Simulation summary

According to PBEsol, a neutral vacancy on the O sublattice (V_O) in Sc2CO in R-3m (calculated in a cell of 28 atoms) has a density of states within about 0.4 eV of the Fermi level of 0.187 states/eV per atom.